Relaxed structures from a DFT study of one triplet O2 molecule in amorphous MgAl2O4

They can include metastable forms, forms that only their symmetry keeps from distorting, and reference structures, such as a clean host or a free molecule. Many lattices were held, and may come from another functional. Learned potentials proposed many of the starting structures, and made any amorphous part.

A cell of the film with one added O2 (30 Al, 15 Mg and 62 O atoms, net moment 2 μB), relaxed in r2SCAN+rVV10:
107
Lattice="10.2582 -0.2571 -0.1185 -0.2601 10.8753 0.1505 -0.1192 0.1544 10.2753" pbc="T T T"
O 5.255 2.902 0.172
O 7.596 4.276 0.21
O 8.225 1.327 0.281
Al 5.818 4.547 0.42
Al 7.192 -0.062 0.489
Mg 0.51 7.189 0.516
O 0.941 1.262 0.604
O 2.549 6.908 0.664
Mg 0.904 3.256 1.146
Al 3.801 10.589 1.126
O 3.251 1.251 1.232
Al 8.041 2.795 1.194
O 5.544 8.154 1.161
Mg 9.611 10.108 1.184
O 5.67 0.313 1.311
O 2.626 4.32 1.328
Al 5.177 2.017 1.661
O 3.089 9.18 1.75
O 0.205 8.693 1.755
O 7.755 9.797 1.783
O 5.457 5.329 1.903
O 9.512 3.188 2.012
O 9.999 5.915 1.993
Mg 3.789 7.374 2.173
O 6.75 2.612 2.348
Al 1.711 1.059 2.371
Al 6.689 8.622 2.439
O 7.7 7.191 2.712
Al 9.472 7.445 2.695
O 0.17 0.294 2.838
Al 3.094 3.754 2.942
O 1.642 2.72 3.044
Al 9.593 4.596 3.032
O 4.279 2.447 3.109
Al 6.674 5.73 3.077
Mg 1.741 9.029 3.234
O 2.632 0.038 3.57
O 7.896 4.588 3.595
O 2.705 7.324 3.869
Al 9.501 0.313 4.128
Al 7.265 2.847 4.121
O 6.154 9.058 4.087
Al 3.837 1.101 4.196
O 7.892 1.129 4.167
O 5.626 6.377 4.276
O -0.098 8.111 4.367
O 3.208 4.431 4.624
O 0.319 4.974 4.596
O 5.319 0.482 4.837
Mg 1.365 3.23 4.998
O 5.848 3.304 5.032
O 8.446 9.822 5.043
Al 6.734 10.56 4.99
Mg 3.856 6.287 5.11
Mg 1.178 6.795 5.053
Al 6.256 7.686 5.243
O 0.242 1.526 5.357
O 3.004 2.009 5.501
O 8.308 3.188 5.695
Al 4.272 3.334 5.777
Al 9.348 8.453 5.811
O 7.776 7.266 5.96
Mg 9.352 4.859 6.054
Mg 1.877 0.393 6.364
Al 9.434 2.046 6.397
O 4.912 7.61 6.361
Al 5.071 0.353 6.625
Mg 6.709 3.982 6.641
O 0.51 9.652 6.597
O -0.181 6.871 6.776
O 2.416 7.207 6.755
O 3.393 10.19 6.812
O 6.408 10.392 6.819
O 0.426 3.592 6.945
O 4.728 4.59 7.025
Al 3.593 8.503 7.125
O 4.743 1.968 7.243
O 8.767 0.961 7.546
O 8.014 5.097 7.641
O 8.692 8.774 7.636
Al 8.214 6.992 7.819
Mg 5.017 6.343 7.971
Al 1.091 7.034 7.968
Al 7.726 10.247 8.126
O 1.2 0.651 8.297
O 7.061 2.861 8.351
Al 0.082 9.87 8.361
Al 1.136 3.897 8.49
O 6.489 1.769 8.588
Mg 4.317 3.313 8.658
O 1.722 5.535 8.823
O 6.662 7.175 8.783
O 4.169 8.171 8.811
O 1.063 8.474 9.026
O 2.443 2.909 9.079
Mg 9.672 1.278 9.288
Al 8.715 4.812 9.273
O 9.413 6.418 9.252
O 9.979 3.501 9.469
O 6.467 10.01 9.452
O 9.139 10.189 9.529
O 4.469 5.338 9.575
Al 2.242 1.197 9.676
Al 5.744 8.388 9.672
O 3.148 10.706 9.736
Mg 2.707 8.792 10.034
Al 2.856 5.552 10.264

A cell of the film with one added O2 (30 Al, 15 Mg and 62 O atoms, net moment 2 μB), relaxed in r2SCAN+rVV10:
107
Lattice="10.2582 -0.2571 -0.1185 -0.2601 10.8753 0.1505 -0.1192 0.1544 10.2753" pbc="T T T"
O 7.607 4.153 0.06
O 8.172 1.328 0.2
O 5.259 2.874 0.171
O 8.338 7.739 0.277
Al 5.85 4.51 0.382
Al 7.162 -0.063 0.461
O 7.777 6.661 0.494
Mg 0.513 7.18 0.533
O 0.94 1.24 0.615
O 2.554 6.898 0.682
Al 8.021 2.767 1.15
Mg 0.891 3.225 1.116
O 5.529 8.194 1.142
Al 3.796 10.596 1.142
Mg 9.625 10.126 1.181
O 5.663 0.315 1.326
O 3.257 1.256 1.286
O 2.611 4.295 1.259
Al 5.174 2.024 1.679
O 0.215 8.706 1.774
O 3.034 9.228 1.794
O 7.748 9.84 1.791
O 5.583 5.28 1.884
O 9.491 3.209 1.962
O 9.944 5.951 1.991
Mg 3.742 7.441 2.211
O 6.761 2.621 2.345
Al 1.768 1.067 2.425
Al 6.662 8.669 2.457
Al 9.459 7.487 2.729
O 0.249 0.242 2.863
Al 3.072 3.774 2.873
O 7.683 7.271 2.887
Al 9.585 4.603 3.005
O 4.281 2.496 3.139
O 1.631 2.742 3.052
Al 6.669 5.764 3.139
Mg 1.682 9.106 3.298
O 2.675 0.122 3.717
O 7.917 4.623 3.652
O 2.61 7.403 3.87
Al 9.534 0.307 4.119
O 7.931 1.124 4.104
Al 7.282 2.854 4.113
O 6.099 9.14 4.083
O 5.507 6.497 4.186
Al 3.911 1.181 4.312
O -0.096 8.154 4.381
O 3.184 4.568 4.491
O 0.296 4.973 4.579
O 5.409 0.6 4.937
Mg 1.365 3.262 5.013
O 5.883 3.403 5.02
O 8.465 9.828 5.032
Al 6.764 10.584 4.989
Mg 3.768 6.432 5.067
Mg 1.116 6.807 5.084
Al 6.178 7.752 5.228
O 0.294 1.496 5.364
O 3.148 2.159 5.625
Al 4.265 3.602 5.579
O 8.31 3.08 5.686
Al 9.342 8.462 5.813
Mg 9.168 4.854 5.928
O 7.701 7.261 5.906
O 4.81 7.643 6.33
Mg 1.908 0.386 6.362
Al 9.486 2.017 6.41
O 9.973 6.59 6.606
O 0.524 9.648 6.603
Al 5.236 0.406 6.746
Mg 6.679 3.416 6.837
O 2.307 7.261 6.781
O 6.468 10.275 6.79
O 0.455 3.578 6.914
O 3.474 10.294 6.881
O 4.585 4.532 7.036
Al 3.517 8.556 7.143
O 5.466 1.946 7.538
O 8.676 1.031 7.569
O 7.914 4.931 7.61
O 8.697 8.735 7.628
Al 8.151 6.93 7.685
Mg 4.956 6.292 7.895
Al 0.949 6.966 8.013
Al 7.728 10.236 8.123
O 1.171 0.641 8.285
Al 1.21 3.855 8.446
Al 0.077 9.845 8.36
Mg 4.379 3.177 8.619
O 6.588 7.197 8.606
O 1.778 5.494 8.793
O 4.107 8.181 8.81
O 2.496 2.831 9.023
O 9.569 6.255 9.082
O 1.017 8.451 9.058
Al 8.761 4.695 9.164
Mg 9.654 1.283 9.274
O 10.032 3.415 9.413
O 6.439 10.011 9.425
O 9.126 10.199 9.505
O 4.516 5.365 9.579
Al 5.695 8.385 9.611
Al 2.211 1.172 9.672
O 3.116 10.7 9.763
Mg 2.669 8.789 10.056
Al 2.89 5.563 10.23

A cell of the film with one added O2 (30 Al, 15 Mg and 62 O atoms, net moment 2 μB), relaxed in r2SCAN+rVV10:
107
Lattice="10.2582 -0.2571 -0.1185 -0.2601 10.8753 0.1505 -0.1192 0.1544 10.2753" pbc="T T T"
O 8.067 1.358 0.163
O 5.128 2.864 0.235
O 7.499 4.21 0.202
O 0.897 1.252 0.422
Mg 0.466 7.114 0.395
Al 7.097 -0.045 0.47
Al 5.72 4.496 0.451
O 2.507 6.932 0.578
Mg 0.885 3.139 1.128
Mg 9.68 10.127 1.103
Al 7.928 2.744 1.192
O 2.54 4.326 1.244
O 5.467 8.234 1.189
Al 3.675 10.62 1.171
O 5.58 0.284 1.31
O 3.249 1.209 1.609
O 0.028 8.585 1.622
O 2.839 9.237 1.733
O 7.764 9.84 1.735
Al 5.056 1.999 1.75
O 9.958 5.779 1.905
O 9.448 3.046 1.973
O 5.34 5.243 1.959
Mg 3.685 7.44 2.066
O 6.685 2.521 2.39
Al 6.71 8.642 2.418
O 7.605 7.122 2.596
Al 9.36 7.292 2.563
Al 1.909 1.127 2.781
O 0.446 0.107 2.865
Al 3.058 3.941 2.896
Al 9.548 4.472 2.971
O 1.626 2.85 3.111
Al 6.577 5.689 3.093
Mg 1.406 8.923 3.099
O 4.269 2.676 3.212
O 7.853 4.557 3.541
O 2.474 7.232 3.63
O 4.163 9.604 3.836
Al 9.624 0.266 4.084
O 8.026 1.094 4.085
Al 7.26 2.819 4.137
O 6.385 9.064 4.127
O 2.688 0.448 4.2
O 5.567 6.507 4.239
O -0.195 7.993 4.236
Al 4.065 1.473 4.524
O 3.176 4.766 4.532
O 0.215 4.867 4.562
O 3.492 9.047 4.725
Mg 1.068 6.619 4.881
O 5.554 0.705 5.003
O 5.876 3.454 5.041
Mg 3.765 6.68 5.022
Al 6.891 10.573 5.026
Mg 1.401 3.277 5.096
O 8.598 9.807 5.057
O 0.32 1.509 5.323
Al 6.363 7.677 5.277
Al 4.303 3.874 5.611
O 8.28 3.082 5.685
O 3.254 2.442 5.79
Al 9.41 8.341 5.762
Mg 9.192 4.837 6.024
O 7.859 7.132 5.965
Mg 1.978 0.266 6.16
Al 9.476 1.998 6.365
O 5.055 7.668 6.424
O 0.624 9.488 6.49
O -0.054 6.76 6.666
O 2.585 7.327 6.655
Al 5.384 0.452 6.82
O 6.546 10.237 6.796
Mg 6.674 3.467 6.881
O 0.396 3.579 6.924
O 3.618 10.373 6.979
O 4.753 4.572 7.139
Al 3.758 8.638 7.142
O 8.674 1.022 7.534
O 8.749 8.714 7.584
O 5.603 1.946 7.661
O 7.907 4.932 7.677
Al 1.245 7.065 7.786
Al 8.164 6.958 7.869
O 1.187 0.573 8.035
Mg 5.06 6.313 7.971
Al 7.783 10.213 8.138
Al 0.104 9.813 8.233
Al 1.121 3.916 8.452
Mg 4.361 3.123 8.613
O 1.74 5.558 8.724
O 6.643 7.214 8.803
O 4.152 8.248 8.844
O 1.048 8.421 8.937
O 2.427 2.864 8.968
O 9.28 6.386 9.239
Mg 9.524 1.346 9.267
Al 8.65 4.762 9.29
Al 2.053 1.17 9.44
O 9.967 3.514 9.448
O 6.462 10.018 9.427
O 9.174 10.2 9.432
O 4.472 5.407 9.613
Al 5.716 8.414 9.69
O 3.021 10.808 9.796
Mg 2.625 8.845 9.982
Al 2.831 5.568 10.199

A cell of the film with one added O2 (30 Al, 15 Mg and 62 O atoms, net moment 2 μB), relaxed in r2SCAN+rVV10:
107
Lattice="10.2582 -0.2571 -0.1185 -0.2601 10.8753 0.1505 -0.1192 0.1544 10.2753" pbc="T T T"
O 8.012 1.523 0.084
O 5.241 2.974 0.179
Al 7.362 -0.073 0.33
O 7.51 4.336 0.296
O 0.971 1.346 0.5
Al 5.731 4.631 0.451
O 2.421 6.928 0.527
Mg 0.432 7.273 0.728
Al 3.909 10.569 0.859
O 5.752 0.282 1.132
O 3.321 1.212 1.092
Mg 0.849 3.274 1.119
O 2.566 4.316 1.126
Al 7.888 2.814 1.188
O 5.608 8.157 1.157
Mg 9.774 9.881 1.172
Al 5.181 1.943 1.575
O 3.17 9.215 1.555
O 7.813 9.809 1.756
O 9.424 3.134 1.917
Mg 3.839 7.372 1.883
O 5.282 5.35 1.98
O 10.052 5.874 2.191
Al 1.847 1.101 2.274
O 0.182 8.63 2.324
O 6.712 2.477 2.399
Al 6.7 8.673 2.436
O 0.309 0.337 2.746
Al 3.146 3.811 2.722
O 7.567 7.155 2.734
O 1.694 2.759 2.932
Al 9.307 7.321 2.932
O 4.281 2.487 3.002
Al 9.442 4.471 2.998
Mg 1.99 9.127 3.087
Al 6.51 5.737 3.186
O 2.806 0.152 3.522
O 7.768 4.56 3.517
O 2.723 7.319 3.502
Al 9.645 0.255 4.059
Al 7.233 2.816 4.126
O 6.154 9.095 4.103
O 8.061 1.113 4.18
Al 3.976 1.226 4.218
O 3.19 4.58 4.343
Mg 1.156 6.395 4.273
O 0.187 4.692 4.521
O 5.56 6.423 4.453
O 9.755 7.208 4.582
O 5.504 0.665 4.83
Mg 1.408 3.213 4.886
O 8.59 9.704 4.917
Al 6.843 10.57 4.918
O 5.836 3.402 4.995
Mg 3.669 6.491 4.997
O 1.842 8.934 5.343
O 0.35 1.45 5.378
Al 6.03 7.82 5.387
O 3.18 2.216 5.546
Al 4.247 3.724 5.536
O 8.274 3.184 5.656
O 0.898 9.667 5.766
Al 9.058 8.211 5.873
Mg 9.339 4.869 6.044
O 2.021 6.426 6.033
Al 9.442 2.057 6.307
O 7.482 7.414 6.276
O 4.543 7.807 6.375
Mg 2.07 0.745 6.501
Al 5.352 0.572 6.651
O 6.524 10.332 6.7
Mg 6.678 3.57 6.825
O 3.553 10.557 6.838
O 0.412 3.572 6.89
O 4.635 4.621 7.014
O 9.792 6.681 7.006
Al 3.546 8.902 7.413
O 8.662 1.16 7.542
O 5.542 2.053 7.517
Al 1.258 6.883 7.506
O 8.998 9.1 7.528
O 7.957 4.917 7.781
Mg 4.974 6.413 7.929
O 1.89 8.455 7.932
Al 8.201 6.828 7.996
Al 7.726 10.394 8.057
O 1.098 0.591 8.217
Al 1.168 3.882 8.401
Mg 4.408 3.249 8.598
O 1.752 5.53 8.629
O 2.491 2.812 8.822
O 6.654 7.181 8.817
Al -0.055 9.985 8.806
O 4.232 8.256 8.917
Mg 9.536 1.485 9.322
O 6.41 10.043 9.32
Al 8.705 4.792 9.411
O 10.038 3.548 9.452
O 9.231 6.446 9.541
O 3.125 10.739 9.524
Al 2.216 1.198 9.598
O 4.451 5.441 9.566
O 8.815 10.453 9.63
Al 5.791 8.422 9.688
Mg 2.467 8.825 9.892
Al 2.783 5.606 10.108
O 0.585 9.206 10.172

A cell of the film with one added O2 (30 Al, 15 Mg and 62 O atoms, net moment 2 μB), relaxed in r2SCAN+rVV10:
107
Lattice="10.2582 -0.2571 -0.1185 -0.2601 10.8753 0.1505 -0.1192 0.1544 10.2753" pbc="T T T"
Al 2.845 5.406 0.064
O 5.323 2.855 0.167
O 7.637 4.173 0.187
O 8.191 1.345 0.294
Al 5.822 4.542 0.335
Mg 0.388 7.159 0.367
Al 7.063 0.065 0.573
O 0.863 1.195 0.598
O 2.477 6.943 0.706
Mg 9.563 10.174 1.125
Al 8.023 2.786 1.221
Mg 0.859 3.163 1.152
O 5.433 8.261 1.244
Al 3.733 10.639 1.179
O 3.2 1.312 1.282
O 2.494 4.304 1.347
O 5.582 0.342 1.503
O 0.047 8.681 1.55
Al 5.179 2.077 1.711
O 2.917 9.272 1.792
O 7.697 9.848 1.754
O 5.444 5.235 1.867
O 9.927 5.889 1.869
O 9.495 3.131 2.056
Mg 3.676 7.503 2.204
O 6.766 2.621 2.409
Al 1.788 1.034 2.465
Al 6.666 8.67 2.477
O 7.654 7.207 2.644
Al 9.424 7.441 2.557
O 0.307 0.13 2.883
Al 3.065 3.738 2.899
Al 9.578 4.598 2.971
Al 6.625 5.745 3.02
O 1.638 2.688 3.096
O 4.311 2.496 3.181
Mg 1.633 9.139 3.328
O 7.896 4.683 3.61
O 2.747 0.1 3.715
O 2.674 7.43 3.909
Al 9.597 0.306 4.14
O 7.972 1.081 4.149
Al 7.337 2.855 4.133
O 5.59 6.405 4.231
O -0.074 8.101 4.218
O 6.251 9.016 4.181
Al 3.999 1.131 4.319
O 3.221 4.53 4.49
O 0.292 4.992 4.519
Mg 1.146 6.704 4.914
O 5.474 0.5 4.966
Mg 1.425 3.321 5.021
O 8.581 9.765 5.006
Al 6.859 10.516 5.045
Mg 3.832 6.386 5.087
O 5.994 3.267 5.209
Al 6.29 7.596 5.304
O 0.361 1.481 5.385
O 8.533 3.159 5.485
O 3.215 2.089 5.62
Al 4.325 3.535 5.619
Al 9.629 8.488 5.734
Mg 8.895 5.127 5.772
O 7.705 6.929 6.106
Mg 2.02 0.471 6.341
Al 9.642 2.163 6.392
O 4.942 7.634 6.403
O 0.788 9.641 6.506
O -0.06 6.905 6.569
Al 5.292 0.377 6.792
Mg 7.038 2.773 6.943
O 0.667 3.595 6.896
O 2.585 7.173 6.865
O 3.544 10.3 6.934
O 6.58 10.317 6.859
O 4.221 4.53 7.025
Al 3.662 8.596 7.16
O 8.903 8.807 7.406
O 8.569 1.517 7.575
O 5.399 1.909 7.584
O 8.017 4.394 7.606
Mg 4.419 6.223 7.895
Al 1.116 7.028 7.859
Al 8.135 7.228 7.868
O 1.152 0.671 8.24
Al 0.117 9.9 8.248
Al 7.578 9.926 8.322
O 6.533 5.944 8.403
Al 1.216 3.9 8.481
Mg 4.337 3.186 8.617
O 7.044 8.265 8.79
O 1.623 5.59 8.875
O 4.133 8.182 8.869
O 0.988 8.439 8.972
O 2.46 2.859 9.107
O 9.213 6.343 9.052
Mg 9.548 1.343 9.233
Al 8.722 4.654 9.213
O 9.041 10.237 9.374
O 6.151 10.343 9.528
O -0.197 3.729 9.597
O 4.25 5.188 9.587
Al 2.15 1.19 9.685
O 6.178 6.317 9.661
Al 5.626 8.605 9.755
O 3.051 10.715 9.793
Mg 2.583 8.82 10.069

A cell of the film with one added O2 (30 Al, 15 Mg and 62 O atoms, net moment 2 μB), relaxed in r2SCAN+rVV10:
107
Lattice="10.4466 0.2226 -0.0944 0.2246 10.2154 -0.1457 -0.094 -0.1439 10.696" pbc="T T T"
O 5.988 5.339 -0.006
O 1.628 8.633 0
Mg 2.877 6.949 0.102
O 0.102 0.743 0.327
O 9.994 6.069 0.418
Mg 2.195 0.273 0.553
O 4.772 7.857 0.625
Al 3.142 3.428 0.803
Al 5.794 3.787 0.785
Mg 0.371 4.115 0.817
O 7.571 7.54 0.802
Al 5.992 6.726 1.043
O 5.633 1.214 1.487
O 3.047 1.777 1.557
Al 9.028 6.86 1.646
Mg 7.059 9.491 1.58
Al 9.789 1.492 1.719
O 9.66 3.246 1.705
O 7.072 3.423 1.98
O 4.559 3.98 2.026
Mg 1.281 8.376 2.001
O 1.902 4.098 2.131
O 2.627 6.888 2.083
O 8.215 0.773 2.179
O 9.777 8.27 2.246
O 2.96 9.639 2.201
Al 4.143 0.618 2.519
Al 6.85 1.79 2.662
Mg 4.157 8.084 2.665
Al 8.558 3.948 2.841
O 5.787 6.465 2.804
O 8.523 5.711 2.933
O 5.563 9.492 2.889
Al 2.424 5.48 3.047
O 0.455 1.152 3.244
Mg 2.071 2.502 3.298
Al 5.146 4.88 3.394
O 7.774 8.079 3.966
Al 9.512 8.654 4.022
O 0.87 8.758 4.032
O 3.48 1.267 4.139
Mg 2.243 10.072 4.068
O 8.715 2.845 4.211
O 1.136 5.927 4.15
Al 7.256 6.386 4.198
O 6.247 1.538 4.283
O 3.681 5.11 4.289
O 6.511 4.708 4.475
Mg 6.849 9.763 4.46
Al 9.774 1.447 4.556
O 3.19 8.255 4.694
O 9.026 10.234 4.811
Al 1.544 7.462 5.038
O 1.849 3.305 5.225
Al 4.634 1.361 5.521
Mg 7.114 3.056 5.477
Al 1.308 4.917 5.591
O 10.111 7.804 5.637
O 5.342 9.86 5.745
O 0.606 0.896 5.889
O 7.728 6.395 6.03
Al 4.363 8.403 5.99
O 10.152 4.927 6.144
Mg 4.452 4.825 6.247
O 5.177 6.875 6.211
O 5.281 2.836 6.252
Al 1.681 2.142 6.525
O 2.047 6.353 6.457
Al 9.387 6.467 6.522
Mg 10.269 9.809 6.623
O 3.19 1.306 6.922
O 8.341 2.925 7.059
O 8.037 9.135 7.053
O 7.311 10.12 7.237
Al 6.489 6.456 7.321
O 3.365 8.75 7.417
Al 9.621 4.029 7.687
O 0.853 2.946 7.875
O 3.623 4.208 7.981
O 5.919 4.976 8.032
Al 2.24 7.284 8.022
O 0.841 8.436 7.985
Mg 5.311 2.993 8.192
O 9.251 5.839 8.224
Al 3.054 0.153 8.252
O 9.571 0.674 8.502
Al 8.316 1.959 8.559
O 6.649 7.59 8.658
Mg 2.046 4.233 9.02
O 3.777 6.868 8.973
O 6.693 1.792 9.108
O 1.628 0.477 9.205
Al 4.516 5.248 9.245
O 1.341 6.09 9.159
O 9.407 3.159 9.367
O 4.245 0.088 9.539
Al 0.434 1.814 9.498
Al 10.154 6.665 9.523
Mg 4.954 8.387 9.459
Al 0.384 9.337 9.509
O 9.423 8.294 9.682
Al 7.702 8.273 9.853
Al 5.599 0.981 10.3
O 4.759 2.701 10.316
O 6.831 9.67 10.338
O 1.517 2.952 10.411
O 3.276 4.843 10.555

A cell of the film with one added O2 (30 Al, 15 Mg and 62 O atoms, net moment 2 μB), relaxed in r2SCAN+rVV10:
107
Lattice="10.4466 0.2226 -0.0944 0.2246 10.2154 -0.1457 -0.094 -0.1439 10.696" pbc="T T T"
O 3.404 5.034 -0.093
O 5.935 5.304 0.141
Mg 2.782 6.951 0.214
O 1.65 8.647 0.154
O 10.39 0.895 0.284
Mg 2.476 0.098 0.533
O 9.95 6.001 0.451
Al 5.795 3.687 0.738
O 4.781 7.782 0.731
Al 3.187 3.424 0.84
Mg 0.46 4.216 1.046
O 7.548 7.517 1.059
Al 6.054 6.701 1.171
O 5.663 0.993 1.326
Mg 7.044 9.374 1.296
O 3.056 1.722 1.557
O 7.167 3.194 1.725
O 9.725 3.187 1.728
Al 9.03 6.869 1.662
Al 9.772 1.423 1.847
O 8.224 0.581 2.103
O 4.628 3.817 2.052
Mg 1.316 8.363 2.133
O 2.01 4.078 2.212
O 2.614 6.847 2.19
O 3.031 9.582 2.258
O 9.883 8.172 2.367
Al 4.199 0.542 2.536
Al 6.883 1.626 2.499
Al 8.46 3.87 2.831
Mg 4.21 8.003 2.753
O 8.62 5.632 2.889
O 5.776 6.4 2.925
O 5.634 9.435 2.889
Al 2.457 5.451 3.187
O 0.489 1.043 3.332
Mg 2.071 2.438 3.31
Al 5.199 4.754 3.398
O 6.279 1.485 4.127
O 8.746 2.671 4.115
O 6.772 4.426 4.07
Al 7.343 6.228 4.117
O 7.851 7.931 4.128
Al 9.548 8.558 4.103
Mg 2.293 10.024 4.09
O 3.518 1.23 4.171
O 0.894 8.757 4.184
O 3.792 5.101 4.33
O 1.19 5.868 4.295
Mg 6.932 9.646 4.432
Al 9.81 1.381 4.675
O 3.212 8.215 4.697
O 9.036 10.158 4.891
O 1.803 3.282 5.136
Al 1.543 7.412 5.139
Al 4.89 1.396 5.308
Mg 7.19 3.042 5.397
Al 1.101 4.801 5.743
O 10.135 7.735 5.726
O 5.418 9.952 5.771
O 9.859 5.006 5.991
O 7.495 6.035 5.961
Al 4.314 8.6 5.993
O 0.58 0.95 6.097
O 5.376 2.809 6.186
Mg 4.019 5.436 6.273
O 5.12 7.088 6.254
Al 1.712 2.237 6.557
O 2.107 6.284 6.566
Al 9.097 6.555 6.596
Mg 10.124 9.65 6.656
O 8.431 2.793 6.895
Al 6.574 6.935 7.196
O 3.189 8.907 7.309
O 3.161 1.608 7.364
O 7.952 8.032 7.445
Al 9.654 4.002 7.539
O 1.048 3.556 7.566
Mg 4.895 2.783 8.062
O 4.036 4.579 8.067
Al 2.109 7.327 8.12
O 0.77 8.479 8.099
O 9.247 5.702 8.233
Al 8.185 1.804 8.339
Al 2.879 0.181 8.351
O 8.874 0.17 8.431
O 6.764 4.323 8.395
O 5.983 6.725 8.808
O 6.51 1.651 8.851
Al 8.113 9.009 8.91
Mg 2.175 4.386 9.017
O 9.534 2.8 9.058
O 3.543 7.102 9.128
O 1.399 0.484 9.259
O 1.25 6.124 9.25
O 7.486 4.24 9.393
Al 4.619 5.631 9.426
Al 10.015 6.585 9.561
Mg 5.035 8.326 9.608
O 3.984 -0.015 9.737
Al 0.389 9.221 9.707
O 9.423 8.261 9.838
Al 0.428 1.795 9.933
O 6.731 9.488 9.918
Al 5.506 0.901 10.159
O 4.701 2.621 10.29
O 1.511 3.063 10.445

A cell of the film with one added O2 (30 Al, 15 Mg and 62 O atoms, net moment 2 μB), relaxed in r2SCAN+rVV10:
107
Lattice="10.4466 0.2226 -0.0944 0.2246 10.2154 -0.1457 -0.094 -0.1439 10.696" pbc="T T T"
O 6.117 5.145 -0.111
O 1.628 8.628 0.121
Mg 2.805 6.933 0.153
O 10.448 0.934 0.32
Al 6.084 3.468 0.419
Mg 2.445 0.076 0.511
O 10.002 6.004 0.488
O 4.817 7.602 0.63
Al 3.318 3.406 0.743
Mg 0.525 4.205 1.04
Al 6.124 6.518 1.008
O 7.573 7.442 0.985
O 5.636 1.06 1.33
Mg 7.103 9.315 1.284
O 3.05 1.696 1.498
Al 9.028 6.823 1.691
O 7.255 3.232 1.819
O 4.807 3.741 1.805
Al 9.79 1.425 1.868
O 9.833 3.195 1.857
O 8.232 0.593 2.122
O 2.605 6.822 2.133
Mg 1.292 8.306 2.087
O 2.115 4.064 2.16
O 3.056 9.529 2.189
O 9.848 8.171 2.354
Al 4.191 0.534 2.457
Al 6.88 1.653 2.474
Mg 4.264 7.93 2.613
O 5.83 6.302 2.785
O 5.643 9.407 2.766
Al 8.527 3.851 2.927
O 8.638 5.615 2.949
Al 5.263 4.645 3.224
Al 2.487 5.436 3.151
Mg 2.042 2.439 3.261
O 0.488 1.006 3.365
Mg 2.317 9.964 3.986
O 3.491 1.228 4.081
O 6.278 1.482 4.098
Al 7.304 6.209 4.107
O 7.808 7.923 4.079
Al 9.515 8.55 4.091
O 6.73 4.42 4.16
O 3.861 5.017 4.209
O 0.871 8.752 4.157
O 8.774 2.711 4.284
O 1.202 5.818 4.271
Mg 6.895 9.633 4.335
O 3.177 8.128 4.62
Al 9.792 1.34 4.681
O 8.988 10.136 4.881
O 1.741 3.245 5.13
Al 1.499 7.389 5.098
Al 4.863 1.387 5.188
Mg 7.196 3.1 5.543
O 5.303 9.91 5.564
Al 1.058 4.776 5.747
O 10.111 7.727 5.697
Al 4.245 8.568 5.913
O 9.819 5.01 6.045
O 7.497 6.086 5.961
Mg 4.011 5.488 6.149
O 0.415 0.977 6.202
O 5.326 2.714 6.214
O 5.129 7.117 6.2
O 2.072 6.291 6.532
Al 1.584 2.239 6.572
Al 9.089 6.576 6.61
Mg 10.027 9.687 6.685
Al 6.579 6.999 7.161
O 3.135 8.928 7.228
O 8.189 2.978 7.269
O 6.633 0.376 7.414
O 3.026 1.604 7.368
O 7.961 8.127 7.434
O 1.009 3.606 7.565
Al 9.596 4.096 7.657
O 5.66 0.92 7.987
Mg 4.532 2.811 7.982
O 4.023 4.65 7.951
Al 2.065 7.342 8.082
O 0.714 8.504 8.083
Al 2.843 0.152 8.346
O 9.169 5.78 8.282
O 8.854 0.311 8.594
Al 8.244 2.02 8.775
O 5.995 6.748 8.753
Al 8.11 9.061 8.938
Mg 2.163 4.448 8.996
O 3.528 7.116 9.041
O 9.655 2.987 9.236
O 1.213 6.151 9.229
O 1.379 0.472 9.261
Al 4.659 5.627 9.35
Al 9.992 6.618 9.605
Mg 5.024 8.301 9.583
O 4.17 10.139 9.602
Al 0.37 9.251 9.704
O 9.405 8.301 9.862
O 6.698 9.521 9.907
Al 0.522 1.829 9.974
O 6.937 2.087 9.956
O 4.563 2.549 10.085
Al 5.47 0.903 10.213
O 1.607 3.094 10.422
O 3.38 4.916 10.517
